compound & system & method & remark & segregation energy from the film's middle (negative if favorable) [eV per Be] \\
\hline
slab model of the tetragonal HfO$_{2}$ (101) surface (P42/nmc, free-standing, 6 cation layers) & indexed on a 3.6 × 3.6 × 5.2 Å cell, bare, doped with 1 Be for Hf and 1 O vacancy per 45 Å² cell, dopants in the second cation layer & PBEsol on r2SCAN+rVV10 geometries & the same calculation in r2SCAN+rVV10 missed its lab check; the doped film is only metastable; the doped film is only metastable with the dopants in the middle & -1.488 \\